DFT results

AM05 gives TaOF<sub>2</sub> (space group P4/mmm) a density of states within about 0.2 eV of the Fermi level of 0.417 states/eV per atom and a mean Fermi velocity of 4.849 10⁵ m/s.
DFT-r2SCAN predicts that Ga<sub>2</sub>Ir<sub>4</sub>VMg (space group P4/mmm) has a density of states within about 0.2 eV of the Fermi level of 0.358 states/eV per atom, a spin polarisation near the Fermi level of 69.03 % and a largest spin moment on one atom of 1.113 μB.
WC gives Co<sub>2</sub>HfP<sub>2</sub> (space group P-3m1) a density of states within about 0.2 eV of the Fermi level of 0.794 states/eV per atom.
DFT-PBEsol gives Ga<sub>5</sub>FeNb (space group P4/mmm) a density of states within about 0.2 eV of the Fermi level of 0.506 states/eV per atom.
DFT-PBEsol predicts that WSi<sub>8</sub> (space group I4/mmm) (on the lattice of WAl8) has a density of states within about 0.2 eV of the Fermi level of 0.415 states/eV per atom.
optPBE-vdW gives PtAg5 (space group C2/m) a density of states within about 0.2 eV of the Fermi level of 0.346 states/eV per atom.
rev-vdW-DF2 predicts that ReMoS<sub>3</sub>Se (space group P3m1) (remark: doubtful: the average over energy may be far from the value at the Fermi level itself, and can even change the other way) has a density of states within about 0.2 eV of the Fermi level of 0.554 states/eV per atom.
DFT-r2SCAN gives TaRhCoPt (space group Pmmm) (+0.5% uniaxial strain along [001]) a density of states within about 0.2 eV of the Fermi level of 0.298 states/eV per atom, a mean Fermi velocity of 3.811 10⁵ m/s, a spin polarisation near the Fermi level of -65.78 %, a largest spin moment on one atom of 1.227 μB, an energy relative to the unstrained cell of 0.322 meV/atom and a uniaxial stress, positive in tension of 1.453 GPa.
DFT-PBEsol predicts that Sc<sub>2</sub>Gd<sub>2</sub>O (space group P4/mmm) (at 8 GPa) has a density of states within about 0.2 eV of the Fermi level of 0.883 states/eV per atom, a spin polarisation near the Fermi level of -12.01 % and a largest spin moment on one atom of 6.827 μB.
HSE06+D3(BJ) gives ordered TiS<sub>1.5</sub>Te<sub>0.5</sub> (space group P3m1) (at 6 GPa) a density of states within about 0.2 eV of the Fermi level of 0.232 states/eV per atom.
DFT-r2SCAN predicts that Mn<sub>3</sub>PtFe<sub>4</sub> (space group C2/m) (on the lattice of Fe4PtPd3) has a density of states within about 0.2 eV of the Fermi level of 0.697 states/eV per atom, a spin polarisation near the Fermi level of -56.42 % and a largest spin moment on one atom of 3.632 μB.
HSEsol predicts that Bi<sub>3</sub>In<sub>3</sub>Cu (space group Fmm2) has a density of states within about 0.2 eV of the Fermi level of 0.411 states/eV per atom.
AM05+SOC predicts that HgNiPt<sub>4</sub> (space group P4/mmm) (on the lattice of Pt4NiZn) has a density of states within about 0.2 eV of the Fermi level of 1.054 states/eV per atom, a largest spin moment on one atom of 0.363 μB and a largest orbital moment on one atom, in size of 0.029 μB.
HISS gives Al<sub>4</sub>Ag (space group R-3m) (-3.6% uniaxial strain along [1-100]) a density of states within about 0.2 eV of the Fermi level of 0.246 states/eV per atom, an energy relative to the unstrained cell of 10.23 meV/atom and a uniaxial stress, positive in tension of -5.818 GPa.
DFT (LDA) gives RhCr (space group Pmma) a density of states within about 0.2 eV of the Fermi level of 0.999 states/eV per atom and a mean Fermi velocity of 3.524 10⁵ m/s.
DFT-r2SCAN predicts that Al<sub>2</sub>Mn<sub>3</sub>PdZr<sub>2</sub> (space group P3m1) has a density of states within about 0.2 eV of the Fermi level of 0.443 states/eV per atom, a spin polarisation near the Fermi level of -30.18 % and a largest spin moment on one atom of 3.904 μB.
DFT (LDA) predicts that SnNi<sub>3</sub> (space group P6<sub>3</sub>/mmc) (+2% uniaxial strain along [0001]) has a density of states within about 0.2 eV of the Fermi level of 0.647 states/eV per atom.
r²SCAN+SOC gives WRu5Si4 (space group P4/mmm) (remark: doubtful) a density of states within about 0.2 eV of the Fermi level of 0.221 states/eV per atom.
DFT-PBEsol predicts that a two-dimensional structure of ordered HfSe<sub>0.75</sub>Te<sub>1.25</sub> has a density of states within about 0.2 eV of the Fermi level of 0.264 states/eV per atom.
HISS gives Sn<sub>2</sub>Ni<sub>3</sub>Co (space group P-3m1) (-1.2% biaxial strain in the (0001) plane) a density of states within about 0.2 eV of the Fermi level of 0.425 states/eV per atom.
DFT-r2SCAN gives GaAl<sub>2</sub>P<sub>2</sub>As (space group I4mm) a density of states within about 0.2 eV of the Fermi level of 0.384 states/eV per atom.
MS-PBEl predicts that TaMo2Te6 (space group C2/m) has a density of states within about 0.2 eV of the Fermi level of 0.304 states/eV per atom.
optB88-vdW predicts that Cu2GeS3 (space group Imm2) has a density of states within about 0.2 eV of the Fermi level of 0.090 states/eV per atom.
DFT-r2SCAN gives MgY3Ga2 (space group P4/mmm) a density of states within about 0.2 eV of the Fermi level of 0.537 states/eV per atom, a shear modulus (Hill average) of 35.63 GPa, a Young's modulus (Hill average) of 89.06 GPa, an elastic constant C11 of 89.10 GPa, an elastic constant C12 of 43.92 GPa and an elastic constant C13 of 47.35 GPa.